At the PBE level, a (110)-oriented ZrGeSi surface [F222, #22] (6.6 Å film) shows an electron work function of 3.85 eV. According to LDA, a neutral W vacancy defect (v_W) (next to 6 S) in WSSe [P-6m2, #187] (24-atom cell) has a largest local spin magnetic moment μ_spin of 0.000 Bohr magnetons. According to r²SCAN, H substituting for O in ThO2 [Fm-3m] (1 in 16) has a lattice constant a of 5.602 Å, an average distance from the dopant site to its 4 nearest neighbors of 2.453 Å and a relative variation of the volume per atom of 0.033 %. According to PBE+D3(BJ), a (11-20)-oriented CdBeSeTe surface [P3m1, #156] (8.3 Å film) has a calculated minimum direct band gap of 2.007 eV. According to PBEsol, the (0001) surface of trigonal Te [P3121] (6.0 Å film) has a calculated energy gap of 0.51 eV. When bulk Te (P3121) is measured, the band gap is 0.33 eV (0 K). At the PBE level, the (010) surface of ZrTiS4 [P21/m] (7.5 Å film) shows a CBM depth below vacuum of 5.38 eV. At the r²SCAN level, anti-CdI2-type Ta2C shows a lattice constant a of 3.113 Å, a lattice constant c of 4.947 Å, a density of 14.95 g/cm³, a mean NN distance of 2.192 Å and a minimum nearest-neighbour distance of 2.192 Å. When Ta2C (P-3m1) is measured, a = 3.1, c = 4.93 Å (hexagonal) and the density is 15.1 g/cm³ (298 K). At the LDA level, orthorhombic NiGe [Pnma] shows a density of states within about 0.4 eV of the Fermi energy of 0.305 states/eV per atom. According to mBJ, BaPbHf2O6 [P4/mmm, #123] has a hole conductivity effective mass (directional harmonic mean) of 0.682 m0. According to r2SCAN+D4, a (311)-oriented Au surface (6.2 Å film) (remark: doubtful: it includes the strain energy of another functional's geometry) has a surface energy σ of 1.28 J m⁻². Experimentally, Au (fcc, Fm-3m) has a mean surface energy of 1.4 J/m² (solid surface tension). At the PBE level, ordered Ga0.5Al0.5Sb [R3m, #160] shows a lattice constant a of 4.402 Å, a lattice constant c of 21.55 Å, a density of 4.686 g/cm³, a mean NN distance of 2.694 Å and a minimum nearest-neighbour distance of 2.693 Å. According to PBEsol, the (11-20) surface of SrCu2Ga [R-3m] (6.3 Å film) has a density of states within about 0.2 eV of the Fermi energy of 0.626 states/eV per atom. According to PET-OMat-S (machine-learned potential), a (11-20)-oriented ordered In0.5Ga0.5N surface [P3m1, #156] (10.1 Å film) has a surface energy σ of 1.20 J m⁻². At the SevenNet-0 (machine-learned potential) level, Cd replacing Al (Cd_Al) (site 2 of 2) in InGaAl2O6 [R3, #146] (1 in 8) shows a substitution energy E_sub of 6.45 eV. According to r²SCAN, CuAu-ordered Al0.5Ga0.5N [P-4m2, #115] has a highest Gamma-point phonon wavenumber of the calculated cell of 720.4 cm⁻¹ and a mixing enthalpy with respect to F-43m AlN and F-43m GaN of 0.571 meV/atom. According to HSE06@PBE, CaHCl [P63/mmc] has a calculated minimum direct band gap of 5.053 eV. At the PBE+D3(BJ) level, a neutral P vacancy defect (v_P) in zinc-blende AlP (54-atom cell, P-rich) (remark: doubtful: it includes the strain energy of another functional's geometry) shows a formation enthalpy of 4.68 eV. According to HSE06@PBE, a two-dimensional crystal of InTe [P-6m2, #187] (2 layers) has a CBM depth below vacuum of 3.82 eV. At the PBE level, Cu replacing Zn (Cu_Zn) in NaZnP [P4/nmm, #129] (under +3% of biaxial strain in the (001) plane, 1 in 8) shows a lattice constant a of 4.190 Å, a lattice constant c of 6.777 Å, an average distance from the dopant site to its 4 nearest neighbors of 2.515 Å and a relative variation of the volume per atom of -0.212 %. According to revPBE+D3(BJ), Al has a density of states within about 0.4 eV of the Fermi energy of 0.392 states/eV per atom, an isotropic shear modulus μ (Hill approximation) of 40.53 GPa, a Young's modulus E in the Hill approximation of 106.1 GPa, a C11 of 135.5 GPa, a C12 of 71.32 GPa and a C44 of 47.36 GPa. Experimentally, it has a shear modulus of 26.1 GPa (fcc, polycrystal), a Young's modulus of 70 GPa (thin rod), a C11 of 108 GPa (fcc), a C12 of 61.9 GPa and a C44 of 28.34 GPa (single crystal, 298 K). According to HSE06, a (11-20)-oriented Mg4S2SeTe surface [P3m1, #156] (8.4 Å film) has a calculated energy gap of 3.36 eV. At the MACE-MPA-0 (machine-learned potential) level, Cu2CdSnO4 [C2/m, #12] shows an isotropic shear modulus μ (Hill approximation) of 30.09 GPa and a Young's modulus E in the Hill approximation of 81.53 GPa. At the PET-OMAD-S (machine-learned potential) level, Hf4C3N [Pm-3m, #221] shows an average volume per atom of 12.0 Å³/atom. At the PET-OMAD-S (machine-learned potential) level, SnGe5C6 [Cm, #8] shows an isotropic shear modulus μ (Hill approximation) of 124.4 GPa, a Young's modulus E in the Hill approximation of 299.1 GPa, a highest Gamma-point phonon wavenumber of the calculated cell of 759.9 cm⁻¹, a polycrystalline Poisson's ratio ν (Hill average) of 0.202, a hardness (Vickers, empirical estimate) of 18.78 GPa and a longitudinal sound speed in the polycrystalline material of 7.385 km/s.